## GeMn2V (space group No. 123), on the lattice of VMn2Si
PBEsol+SOC results
density of states within about 0.2 eV of the Fermi level: 0.736 states/eV per atom
largest spin moment on one atom: 0.584 μB
largest orbital moment on one atom, in size: 0.009 μB

## Co4Mo3Sn2 (space group No. 164)
WC results
density of states within about 0.2 eV of the Fermi level: 1.146 states/eV per atom
spin polarisation near the Fermi level: -30.30 %
largest spin moment on one atom: 1.345 μB

## CMo2P2Sr2 (space group No. 12), +2% biaxial strain in the (100) plane, other dimensions held
LDA results
density of states within about 0.2 eV of the Fermi level: 0.723 states/eV per atom

## CuGaMg4 (space group No. 97)
GGA-PBEsol results
density of states within about 0.2 eV of the Fermi level: 0.376 states/eV per atom

## Ru, +1.6% biaxial strain in the (0001) plane
sX-LDA results
density of states within about 0.2 eV of the Fermi level: 0.679 states/eV per atom
mean Fermi velocity: 8.589 10⁵ m/s

## Mg4NiSTe4 (space group No. 82)
GGA-PBEsol results
density of states within about 0.2 eV of the Fermi level: 0.534 states/eV per atom
spin polarisation near the Fermi level: -84.25 %
largest spin moment on one atom: 1.068 μB

## ordered Sr0.5Ca0.5Sn2 (space group No. 10)
BEEF-vdW results
remark: doubtful
density of states within about 0.2 eV of the Fermi level: 0.129 states/eV per atom

## NiAs-type NbS (space group P63/mmc), at 5 GPa
BLYP results
density of states within about 0.2 eV of the Fermi level: 0.737 states/eV per atom
mean Fermi velocity: 4.783 10⁵ m/s

## La5Ge4 (space group C2/m)
HISS results
density of states within about 0.2 eV of the Fermi level: 0.452 states/eV per atom

## C2CaCoFe (space group No. 119)
r²SCAN results
density of states within about 0.2 eV of the Fermi level: 0.393 states/eV per atom
shear modulus (Hill average): 79.18 GPa
Young's modulus (Hill average): 200.4 GPa
elastic constant C11: 352.2 GPa
elastic constant C12: 108.4 GPa
elastic constant C13: 59.45 GPa

## beta-Sn (space group No. 141)
SCAN results
density of states within about 0.2 eV of the Fermi level: 0.456 states/eV per atom
mean Fermi velocity: 13.16 10⁵ m/s

## AsLuSb (space group No. 129)
GGA-PBEsol results
remark: doubtful
density of states within about 0.2 eV of the Fermi level: 0.589 states/eV per atom

## As2La4PSb (space group No. 65), -2.25% biaxial strain in the (001) plane, other dimensions held
r²SCAN results
density of states within about 0.2 eV of the Fermi level: 0.066 states/eV per atom
energy relative to the unstrained cell: 16.44 meV/atom
mean in-plane stress, positive in tension: -3.991 GPa

## Rh2Ag (space group P-3m1), on the lattice of Rh2Pd
vdW-DF2 results
density of states within about 0.2 eV of the Fermi level: 1.136 states/eV per atom
mean Fermi velocity: 3.778 10⁵ m/s

## CoSe2 (space group No. 12)
r2SCAN+SOC results
density of states within about 0.2 eV of the Fermi level: 0.304 states/eV per atom

## RuCoNi2 (space group Imm2)
r²SCAN results
density of states within about 0.2 eV of the Fermi level: 0.884 states/eV per atom
mean Fermi velocity: 3.050 10⁵ m/s
spin polarisation near the Fermi level: -53.10 %
largest spin moment on one atom: 1.914 μB

## Al4Co2CuRu (space group No. 139), -0.75% biaxial strain in the (001) plane
GGA-PBEsol results
density of states within about 0.2 eV of the Fermi level: 0.332 states/eV per atom
energy relative to the unstrained cell: 0.963 meV/atom
mean in-plane stress, positive in tension: -1.778 GPa

## Br3Cd3Sb (space group No. 221)
WC results
density of states within about 0.2 eV of the Fermi level: 0.173 states/eV per atom

## CaGe4LaMn4 (space group No. 123)
TASK results
density of states within about 0.2 eV of the Fermi level: 0.511 states/eV per atom
spin polarisation near the Fermi level: -35.53 %
largest spin moment on one atom: 3.756 μB

## As2La2SSc4 (space group No. 8)
r²SCAN results
remark: doubtful: the average over energy may be far from the value at the Fermi level itself, and can even change the other way
density of states within about 0.2 eV of the Fermi level: 0.863 states/eV per atom

## CaFeP2Ru (space group No. 119)
TM results
density of states within about 0.2 eV of the Fermi level: 0.389 states/eV per atom

## MnNb2 (space group No. 139)
LAK results
density of states within about 0.2 eV of the Fermi level: 0.454 states/eV per atom
mean Fermi velocity: 5.682 10⁵ m/s

## Ag3V (space group No. 194)
MN15-L results
density of states within about 0.2 eV of the Fermi level: 0.625 states/eV per atom
largest spin moment on one atom: 2.921 μB

## CoCuW (space group No. 107)
AM05 results
density of states within about 0.2 eV of the Fermi level: 0.682 states/eV per atom
mean Fermi velocity: 1.807 10⁵ m/s